Simulation summary

We ran hybrid DFT (HSE06) on the (110) surface of V2In in I4/mmm (8.9 Å film) and found that its electronic DOS in a window of about ±0.2 eV centered on the Fermi energy is 0.612 states/eV per atom.

When Ba3Rh in Cmcm is calculated with hybrid DFT (HSE06), the electronic DOS in a window of about ±0.2 eV centered on the Fermi energy is 0.790 states/eV per atom.